Computed values

When Pt2 Ta1 in Pnma is calculated with DFT-r2SCAN, the shear modulus is 91 GPa and the Young's modulus is 245 GPa.